Crystal & Symmetry & System & Theory & Result & experimental value \\
\hline
baddeleyite TiO$_2$ & - & - & r²SCAN & density 4.57 g/cm³; energy above competing phases 41 meV/atom; cohesive energy 6.74 eV/atom & density = 4.72 g/cm³ (akaogiite); TiO2 (phase not stated): cohesive energy = 6.47 eV per atom \\
Bi8SiF6 & P1 & - & r²SCAN & density 7.88 g/cm³; energy above competing phases 63 meV/atom; cohesive energy 3.41 eV/atom & - \\
LiAsP$_2$S$_6$ & R3, No. 146 & - & r²SCAN & density 2.56 g/cm³; energy above competing phases 16 meV/atom; cohesive energy 3.35 eV/atom & - \\
ZrWRe2N6 & C2 & - & r²SCAN & density 10.56 g/cm³; energy above competing phases -121 meV/atom; cohesive energy 6.47 eV/atom & - \\
WAs$_2$ & C2/m, No. 12 & nonmagnetic calculation & HSE & density 11.07 g/cm³ & - \\
TlBi & P2$_1$/m, No. 11 & - & r²SCAN & density 10.69 g/cm³; energy above competing phases 35 meV/atom; cohesive energy 2.17 eV/atom; states at Fermi level 0.45 per eV per atom & - \\
α′-Ag$_3$In & Pm$\bar{3}$m, No. 221 & - & r2SCAN+rVV10 & density 10.13 g/cm³; energy above competing phases 13 meV/atom; cohesive energy 3.09 eV/atom; states at Fermi level 0.28 per eV per atom & - \\
P$_2$S$_3$ & P2$_1$/c, No. 14 & - & r2SCAN+rVV10 & density 2.32 g/cm³; energy above competing phases 26 meV/atom; cohesive energy 3.45 eV/atom & - \\
Na$_4$Al$_3$Ge$_3$O$_{12}$Br sodalite & - & - & r²SCAN & density 2.93 g/cm³; energy above competing phases -15 meV/atom; cohesive energy 5.10 eV/atom & - \\
La$_7$Po$_8$ & Fm$\bar{3}$m, No. 225 & - & r2SCAN+rVV10 & density 7.72 g/cm³; energy above competing phases -1 meV/atom; cohesive energy 4.79 eV/atom; states at Fermi level 0.51 per eV per atom & - \\
Ta$_2$Nb$_4$GaAl$_3$ & P2$_1$, No. 4 & - & r2SCAN+rVV10 & density 8.82 g/cm³; energy above competing phases 60 meV/atom; cohesive energy 6.09 eV/atom; states at Fermi level 0.50 per eV per atom & - \\
CoNi$_2$ & I4/mmm, No. 139 & - & r²SCAN & density 9.24 g/cm³; energy above competing phases 6 meV/atom; cohesive energy 4.69 eV/atom; states at Fermi level 0.76 per eV per atom & - \\
TaNb$_6$Al & Pm$\bar{3}$, No. 200 & - & r²SCAN & density 8.88 g/cm³; cohesive energy 6.40 eV/atom; states at Fermi level 0.862 per eV per atom & - \\
Tl8Cd3Zn9Te16 & P2 & - & r²SCAN & density 6.97 g/cm³; energy above competing phases 41 meV/atom; cohesive energy 2.39 eV/atom & - \\
YScTe6 & Amm2 & - & GGA-PBEsol & density 6.61 g/cm³; energy above competing phases 19 meV/atom; states at Fermi level 0.28 per eV per atom & - \\
InGa$_4$AlN$_6$ & Pmm2, No. 25 & - & r²SCAN & density 5.90 g/cm³; energy above competing phases 45 meV/atom; cohesive energy 4.52 eV/atom & - \\